DFT results

Task: estimate the HSE result for zirconium germanate (Cmmm) ((001)-plane biaxial strain: +1.5%).
Answer: calculated band gap 3.08 eV

Q: What does r²SCAN give for Al₂BaS₂Se₂ (Cccm) (remark: doubtful)?
A: The conduction-band effective mass is 0.67 m0.

Task: estimate the MACE-MPA-0 (machine-learned potential) result for Al₃CuNiRu (Amm2).
Answer: isotropic shear modulus μ (Hill approximation) 61.11 GPa, E_VRH 160.9 GPa, Poisson's ratio (Voigt–Reuss–Hill average) 0.317, longitudinal sound velocity v_l (polycrystalline) 5.999 km/s, isotropic aggregate V_S 3.108 km/s and Debye temperature from elastic constants 437.1 K

When AgBiS2 (cubic distorted rocksalt, Fm-3m) is measured, the optical gap is 0.9 eV (bulk).
Task: estimate the r²SCAN result for AgBiS2 (P-4m2).
Answer: calculated band gap 0.15 eV

Task: estimate the SCAN+rVV10 result for Al2CO (R-3m).
Answer: ΔE_f -1.52 eV/atom

Q: What does r2SCAN+rVV10 give for Sr3Cr2O6 (I4/mmm)?
A: The volume per atom is 13.5 Å3/atom.

Q: What does GGA-PBEsol give for CaMg₃ (Fm-3m) (remark: without LO-TO splitting)?
A: The highest phonon wavenumber at q = 0 (without LO–TO splitting) is 231 cm⁻¹.

Task: estimate the r²SCAN result for Ag₃AuCa₄P₄ (Imm2).
Answer: lattice constant a 4.309 Å, b-axis length 15.56 Å, cell length c 7.453 Å, mass per unit volume 5.348 g/cm^3 and nearest-neighbor distance averaged over all atoms 2.700 Å

Q: What does r2SCAN+D4 give for HK₃O₄Se (P-43m)?
A: The low-frequency dielectric constant is 5.4.

Task: estimate the r2SCAN+SOC result for PbSe₂Te₃Zn₄ (R3m).
Answer: conduction-band effective mass 0.79 m0

Q: What does HSEsol+SOC give for AsAu₄Bi₃Ca₄ (Imm2)?
A: The calculated band gap is 0.00 eV.

Q: What does GGA-PBEsol give for Co₂PtSi₂ (P4/mbm) (remark: without LO-TO splitting)?
A: The highest phonon wavenumber at q = 0 (without LO–TO splitting) is 422 cm⁻¹.

Task: estimate the HSE result for P₂ScZr (I4₁/amd).
Answer: electronic density of states near the Fermi level (within about 0.2 eV) 0.305 states/eV per atom

Q: What does r2SCAN+rVV10 give for Pt₃SSe₄Te (Cm) (remark: doubtful: it includes the strain energy of another functional's geometry)?
A: The mixing enthalpy with respect to C2/m Pt₃Se₄Te₂ and C2/m Pt₃Se₄S₂ is 7.918 meV per atom.

Task: estimate the GGA-PBEsol result for TiNb2Al9 (Fmmm).
Answer: compression modulus 126 GPa

Q: What does BLYP give for Ni2AgSn2 (P3m1)?
A: The volume per atom is 18.8 Å3/atom.

Task: estimate the N12 result for MgTiZn (P4/nmm).
Answer: compression modulus 73 GPa

As measured, AgGaSe2 (I-42d) has a band gap of 1.8 eV (chalcopyrite, 298 K, direct).
Task: estimate the GAM result for chalcopyrite silver gallium selenide.
Answer: calculated minimum vertical band gap 0.452 eV

Q: What does GGA-PBEsol give for HfN₂Zn (R-3m)?
A: The hole effective mass (harmonic mean over directions) is 0.587 m0, the isotropic shear modulus μ (Hill approximation) is 52.60 GPa, the E_VRH is 145.7 GPa, the elastic constant C11 is 451.6 GPa and the elastic constant C12 is 139.5 GPa.

Task: estimate the optB88-vdW result for HgMg₄S₂Se₃ (R3m) (remark: doubtful: it includes the strain energy of another functional's geometry).
Answer: ΔE_f -1.21 eV/atom

Task: estimate the PET-OMAD-S (machine-learned potential) result for AsGa₂N (Cm).
Answer: ΔE_f -0.28 eV/atom

Task: estimate the r²SCAN result for CuNa₂RbSe₂ (I4mm) (remark: doubtful).
Answer: hole effective mass (harmonic mean over directions) 1.383 m0

Q: What does GW (G0W0@HSE06) give for AlAs₂In₅P₄ (P3m1) ((0001)-plane biaxial strain: +0.8%)?
A: The calculated band gap is 1.38 eV.

Q: What does HSE give for MgV2O6 (C2/m) (-0.8% biaxial strain in the (001) plane) (remark: doubtful: this method may have relaxed the cell to another structure than the given one)?
A: The calculated band gap is 4.21 eV.

Task: estimate the AM05 result for AsIn₂N (P4/mmm).
Answer: volume per atom 18.4 Å3/atom

Q: What does r²SCAN give for C₂CuN₂S₂ (C2/m)?
A: The net magnetization is 0.14 μ_B/atom.

Q: What does GGA-PBEsol give for ordered Ta₀.₇₅Nb₀.₂₅Pt (Fmm2)?
A: The longitudinal sound velocity v_l (polycrystalline) is 4.825 km/s, the isotropic aggregate V_S is 2.578 km/s and the Debye temperature from elastic constants is 340.7 K.

Task: estimate the WC result for Y2BiSbSe6 (Pm) (remark: doubtful: it includes the strain energy of another functional's geometry).
Answer: ΔE_f -1.07 eV/atom

Task: estimate the r²SCAN result for Br₆Cs₂InNa (Fm-3m).
Answer: mass per unit volume 4.203 g/cm^3, nearest-neighbor distance averaged over all atoms 2.961 Å, lattice constant a 11.18 Å and mean Br–neighbor distance (2 nearest neighbors) 2.794 Å

Task: estimate the r²SCAN result for B8 aluminum phosphide (at a pressure of 2 GPa) (remark: without LO-TO splitting).
Answer: highest phonon wavenumber at q = 0 (without LO–TO splitting) 467 cm⁻¹

Q: What does r2SCAN+SOC give for AgCu₅ (P4/mmm) (uniaxial strain ∥ [110]: -1.5%) (remark: doubtful: the k-mesh, or the interpolation on it, may be too coarse)?
A: The ΔE vs. the undeformed cell is 0.773 meV per atom and the σ_uniaxial (tensile > 0) is -0.556 GPa.

Q: What does vdW-DF2 give for TiZn (P4/mmm)?
A: The net magnetization is 0.00 μ_B/atom.